r2SCAN gives Sc3Zr2N4 [C2/m] a net spin moment of 0.00 Bohr magnetons per atom.
LDA gives the (0001) rhombohedral Ta2W5 surface [R-3m, rhombohedral] a surface formation energy of 3.83 J/m^2.